Calculated properties

* monoclinic Mg₃O₄Zn [Cm]: HSE06 computed smallest direct band-gap energy E_g,dir 4.32 eV
* Fe3Co4Ga [P4/mmm]: r2SCAN V/N 11 Å^3/atom
* rhombohedral Hg₅STe₄ [R3m]: HSE06+D3 net magnetization 0.0 μ_B/atom
* Na6PbO5 [I4mm]: r2SCAN density 4.30 g/cm^3, cohesive energy E_c 3.39 eV atom⁻¹
* tetragonal B₂Co₅Mn₂Si [P4/mbm]: r2SCAN V/N 10 Å^3/atom
* triclinic O₆Sb₂Sr₃ [P1̄]: HSE06 computed smallest direct band-gap energy E_g,dir 3.76 eV
* hexagonal Fe₃Zr [P6₃/mmc]: r2SCAN formation enthalpy -0.1 eV atom⁻¹
* hexagonal P₃Sc₄Te [P6₃/mmc]: the RPA on the volume (on r2SCAN's orbitals) RPA atomic volume 20.05 Å^3/atom
* orthorhombic La₃S₆Sn [Cmc2₁]: r2SCAN+rVV10 net magnetization 0.0 μ_B/atom
* CuGaSnS4 [I-4]: r2SCAN+rVV10 K_0 48 GPa
* orthorhombic BaCuS₃Y [Cmcm]: r2SCAN ΔE_rxn for S(s) loss 1.61 eV per S atom, first-stage gravimetric sulfur release capacity 4.2 %
* rhombohedral AlN₂Zr [R3̄m]: r2SCAN density 5.92 g/cm^3, signed distance to the hull of all other phases (positive above) 337 meV atom⁻¹, cohesive energy E_c 6.17 eV atom⁻¹, DOS at the Fermi level 0.24 per eV per atom
* perovskite dysprosium chromite: r2SCAN+U formation enthalpy -3.3 eV atom⁻¹
* tetragonal SiTe₄Zn₂ [I4̄]: r2SCAN+rVV10 computed electronic band gap 1.2 eV
* monoclinic LiO₂Y, (121) facet: r2SCAN surface formation energy 1.0 J/m²
* orthorhombic Ba₄OP₂ [Pbca], ISPIN = 1: r2SCAN formation enthalpy -1.7 eV atom⁻¹
* Pd4Al3Ge [R3], (01-12) surface: r2SCAN surface formation energy 1.5 J/m²
* SrB2O4 [Pbcn]: derived from the RPA on formation and cohesion (on r2SCAN's orbitals) random-phase approximation (RPA) formation energy E_f normalized per O atom -5.17 eV
* Ca3N2 [R-3c]: r2SCAN net magnetization 0.0 μ_B/atom
* orthorhombic N₄OTi₅ [Immm]: r2SCAN+DMFT at 600 K with a fixed double counting, paramagnetic gap in the paramagnetic DMFT spectral function 0.0 eV, m*/m_DFT from DMFT 1.25, electronic specific heat coefficient γ per formula unit from dynamical mean-field theory 14.4 mJ/(mol K²), instantaneous local moment (DFT+DMFT) 1.456 Bohr magnetons, long-time local moment from DMFT 0.16 Bohr magnetons
* Y2ScFeGe3 [C2/m]: r2SCAN rigidity modulus 61 GPa, modulus of elasticity 149 GPa
* orthorhombic Na₂PdS₂ [Cmc2₁]: a photovoltaic cell's simulation (drift-diffusion, with HSE06's gap and AMSET on r2SCAN's bands) laser power converter efficiency at a wavelength of 405 nm 44.7 %, FF under 405 nm laser irradiation 87 %, short-circuit current density J_sc normalized to laser irradiance at 405 nm 322 mA/W, open-circuit voltage under 405 nm laser illumination 1.59 V
* LaTh3Bi4 [Cmmm]: the RPA on the volume (on r2SCAN's orbitals) RPA atomic volume 33.57 Å^3/atom
* CuV5O12 [C2]: r2SCANh r2SCANh band gap 0.74 eV, difference between the direct and fundamental band gaps (r2SCANh) 0.03 eV